Simulation summary

Q: What does DFT-r2SCAN give for a pair of substitutional Ti and S atoms on the Cu sublattice of Cu (copper) [Fm-3m, cubic] (108 atoms in the defect-free supercell) (remark: not checked against measurements; only an order of magnitude, with no vibrational entropy)?
A: The log10 of the equilibrium association constant K = [XY]/([X][Y]) in dilute solution at 100 °C (pair and free-solute concentrations per host atom) is 5.9 and the log10 of the equilibrium association constant K = [XY]/([X][Y]) in dilute solution at 400 °C (pair and free-solute concentrations per host atom) is 3.8.

Task: estimate the DD-RSH-CAM result for B on O's site in Dy2O3 [Ia-3] (remark: the host's gap may be too wide; 4f levels left out).
Answer: (+3/+4) thermodynamic transition level above the valence band edge 3.90 eV, (+3/+4) thermodynamic transition level below the conduction band edge 2.84 eV, (+2/+3) thermodynamic transition level above the valence band edge 4.37 eV, (+2/+3) thermodynamic transition level below the conduction band edge 2.37 eV, (−3/−1) thermodynamic transition level above the valence band edge 6.38 eV and (−3/−1) thermodynamic transition level below the conduction band edge 0.36 eV

Task: estimate the B3LYP-D4/C-PCM result for the second intermediate in the aqueous cleavage of the Si-O bond of Si(CH(CH3)2)(OH)2-OSiH3 (a cluster model of a low-k film or a silane's monolayer) by HF (3 further explicit waters, etchant at 1 mol/L, associative path; at this point: adduct).
Answer: length of the Si–O bond to the leaving group 2.011 Å, interatomic distance between Si and F in the new bond 1.701 Å and angle θ between the newly formed bond and the bond to the leaving group (LG) 172 deg

Q: What does DFT-PBEsol give for a Hf-site vacancy in Hf2Si (dihafnium silicide) [I4/mcm, tetragonal] (remark: the same calculation in r2SCAN missed its lab check on diffusion in compounds)?
A: The activation energy for migration within the ab plane is 1.82 eV, the Ea for diffusion in the a–b plane, formation energy included, stoichiometric material at 300 °C is 5.83 eV, the migration energy along the c axis is 1.82 eV and the defect formation energy plus migration barrier along the c axis, stoichiometric crystal at 300 °C is 5.83 eV.

Task: estimate the binary-encounter-Bethe (BEB) theory on Hartree-Fock orbitals with an ωB97M-V threshold result for gaseous HfCl4(NHMe2) (name: tetrachloro(dimethylamine)hafnium) (remark: not checked against measurements; Hartree-Fock's electronic state may differ from DFT's).
Answer: electron-impact ionization rate constant (Maxwellian EEDF, Te = 2 eV) 3.3e-16 m³/s, electron-impact ionization rate constant (Maxwellian EEDF, Te = 3 eV) 3.5e-15 m³/s, electron-impact ionization rate constant (Maxwellian EEDF, Te = 5 eV) 2.7e-14 m³/s and electron-impact ionization rate constant (Maxwellian EEDF, Te = 10 eV) 1.5e-13 m³/s

Q: What does r2SCAN-D4//ωB97X-D3(BJ) give for the gas-phase dissociative ionization e⁻ + SbH2(SMe) → SbH(SMe)⁺ + H + 2 e⁻ (remark: not checked against measurements)?
A: The 0 K thermochemical threshold energy is 10.01 eV.

Task: estimate the ωB97M-V//ωB97X-D3(BJ) result for the gas-phase dissociative electron attachment e⁻ + PH2Ph → PH2⁻ + Ph (remark: not checked against measurements).
Answer: 0 K thermochemical threshold energy 2.31 eV

Task: estimate the HSE06 on r2SCAN geometries result for an O atom (bonded to 2 Ga and 1 Zn at 1.85 to 2.22 Å) in low-density non-crystalline InGaZnO4 (mass density 4.75 g/cm³) (defect-free, melt-quenched sample 5) (remark: such values missed their lab check; a learned potential made the glass).
Answer: oxygen-17 quadrupolar coupling C_Q 6.22 MHz

Q: What does ωB97X-D3(BJ) give for gaseous N(OH) (name: hydroxonitrogen)?
A: The harmonic vibrational frequency of mode 1 of 3 (ascending order) is 1157 1/cm, the harmonic vibrational frequency of mode 2 of 3 (ascending order) is 1270 1/cm and the harmonic vibrational frequency of mode 3 of 3 (ascending order) is 3705 1/cm.

Q: What does r2SCAN + a Boltzmann size-effect model give for LuGe2 [Cmcm] ((110) top surface, current along [001], single crystal with fully diffuse surfaces) (remark: not checked against measurements; its bulk resistivity comes from a calculation that missed its lab check)?
A: The film resistivity ρ at t = 5 nm, T = 295 K is 26.8 micro-ohm cm, the film resistivity ρ at t = 10 nm, T = 295 K is 21.4 micro-ohm cm and the film resistivity ρ at t = 20 nm, T = 295 K is 18.8 micro-ohm cm.

Q: What does r2SCAN+rVV10 give for rutile TiO2 with 2 La for Ti and 1 O vacancy in 8 formula units (lowest arrangement found, (110) film at 0% biaxial strain, space group P1, the ideal rutile cell's axes a ≤ b) (remark: not checked against measurements; the rutile cell is partly reconstructed; for one orientation of the dopants)?
A: The a is 5.003 Å, the lattice parameter b is 5.064 Å, the lattice parameter c is 3.116 Å, the formula-unit volume is 38.43 Å^3 and the largest cell-angle deviation Δθ_max from 90° is 11.9 deg.

Task: estimate the transition-state theory on RPBE//r2SCAN+rVV10 result for the reaction SiH2Cl* → SiH2* + Cl* (decomposition of an adsorbed fragment; the group's Cl moves to a surface Si atom that is two bonds from its site, and its Si atom bonds to a surface Si atom that is two bonds from its site) at the two atoms of one dimer (Si-SiH2Cl and Si-Cl) on otherwise adsorbate-free Si(001) 2×1 surface with one C atom in the subsurface directly under the adsorption site (2.36 nm² supercell) (remark: r2SCAN+rVV10 missed its lab check on barriers; a state with two lone dangling bonds may have a lower, spin-polarized form; other bonds change too).
Answer: log10 k (k in s⁻¹) at 400 °C 6.2, log10 k (k in s⁻¹) at 600 °C 7.7, log10 k (k in s⁻¹) at 800 °C 8.7 and log10 k (k in s⁻¹) at 1000 °C 9.4